Simulation summary

According to HSE06 on r2SCAN geometries, 4H-SiC (space group P6₃mc) in which Pb replaces 6.25% of the C atoms (3.0×10²¹ cm⁻³) (ordered neutral h-site dopants, 4 Si neighbors, undoped-host lattice (r2SCAN), site sym. 3m, w/o SOC) (remark: not checked against measurements) has a computed band gap of the undoped host of 3.137 eV.
According to LAK on r2SCAN geometries, InAlP2 (P-4m2) with Sn on 6.25% of the In sites (6.8×10²⁰ cm⁻³) (ordered alloy, periodic array of neutral dopants, at the undoped r2SCAN lattice, no spin-orbit coupling) (remark: not checked against measurements) has a computed band gap of the undoped host of 2.322 eV.
According to LAK on r2SCAN geometries, AlAs (F-43m) with Mg on 3.12% of the Al sites (6.8×10²⁰ cm⁻³) (periodic array of neutral dopants, at the undoped r2SCAN lattice, no spin-orbit coupling) (remark: not checked against measurements) has a computed band gap of the undoped host of 2.167 eV.
At the HSE06 on r2SCAN geometries level, chlorine-doped c-SrTiO3 (Pm-3m) (Cl on 4.17% of O sites, 2.1×10²¹ Cl atoms per cm³) (periodically repeated neutral dopants, lattice constants fixed at the undoped r2SCAN values, no SOC) (remark: not checked against measurements) shows a computed band gap of the undoped host of 3.307 eV.
According to HSE06 on r2SCAN geometries, GaN (space group P63mc) doped with 2.7×10²¹ cm⁻³ Sn (6.25% of the N sublattice) (periodically repeated neutral dopants, lattice constants fixed at the undoped r2SCAN values, no SOC) (remark: not checked against measurements) has a computed band gap of the undoped host of 3.199 eV and a computed change in the band gap on doping (between the host-like band edges) of 0.036 eV.
According to r²SCAN, Ti-doped Zn2SnO4 (P4122), 12.5% Ti_Sn, 1.5×10²¹ cm⁻³ (periodically repeated neutral dopants, lattice constants fixed at the undoped r2SCAN values, no SOC) (remark: not checked against measurements) has a computed band gap of the undoped host of 2.006 eV.